Simulation summary

wurtzite ZnO (P63mc), interstitial Fe, charge +3, 5 unpaired electrons, no free-carrier scattering, averaged over directions / PBEsol (partly with r2SCAN force constants) + T-matrix and Boltzmann transport (remark: the same calculation in r2SCAN missed its lab check on dopants that give free carriers; the defect's scattering is probably a little low; leaves out scattering by the defect's spin or reorientation) / 300 K lattice thermal conductivity at a defect density of 1E17 cm-3 46.3 W/m-K / κL at 300 K with 1 × 10¹⁸ defects/cm³ 45.3 W/m-K / lattice heat conductivity for 1 × 10¹⁹ defects per cubic centimeter at 300 K 38.8 W/m-K / κ_latt(300 K) at a defect concentration of 1×10²⁰ cm⁻³ 21.3 W/m-K / κph (T = 300 K, n_def = 1 × 10²¹ cm⁻³) 7.29 W/m-K
Si3N4-on-silicon system with (001) substrate orientation, Si atom (bonded to 1 N at 1.82 Å and 2 Si at 2.36 to 2.45 Å; 3.2 Å from the defect's centre; 1.0 Å into the Si from the interface) at an N vacancy with added H (charge 0; 0.3 Å into the amorphous Si3N4 from the interface) in a stack / HSE06 ΔSCF (remark: atoms' shifts narrowly missed their lab check; one small model of the interface; atoms move off their sites; the frozen core made Si's shifts 12% too large in test molecules) / change in the same atom's Si 2p binding energy on introducing the defect -0.77 eV